Calculations on a (2-11)-oriented Gd5Te7 surface in P-1, triclinic with r2SCAN yield a surface energy of 0.4 J/m2.
Calculations on the (10-11) surface of BaAl2Si2O8 in P-3 with r2SCAN yield a surface energy of 0.9 J/m2.
With r2SCAN, we obtain for SmGaSb2 in C2221, orthorhombic (remark: 4f moments left out) a net magnetic moment of 0.0 μB/atom.
Calculations on two-layer pseudowollastonite (calcium metasilicate) in C2/c, monoclinic with r2SCAN yield a net magnetic moment of 0.0 μB/atom.
Calculations on K2CdSnO4 in C2, monoclinic with DD-RSH-CAM with spin-orbit coupling yield a calculated excess of the least direct gap over the band gap by DD-RSH-CAM of 0.00 eV.
With PBEsol, with HSE06's band energies, we obtain for TbZnSbO in P4/nmm, tetragonal a weighted electron mobility, the mobility times the density-of-states mass to the power 3/2 of 57 cm²/(V s) and an electron mobility along c, where the crystal is tetragonal, trigonal or hexagonal of 23 cm²/(V s).
Calculations on V6Cr5Ru in Immm, orthorhombic with r2SCAN, with independent particles yield a film's extinction coefficient k at 193 nm of 2.56, a film's refractive index n at 193 nm of 0.80 and a thickness for an optical density of 3 at 193 nm of 44 nm.
With rev-vdW-DF2, we obtain for Ca2In2Te5 in P-3m1, trigonal a density of 4.91 g/cm³, an energy above competing phases of 39 meV/atom and a states at Fermi level of 0.02 per eV per atom.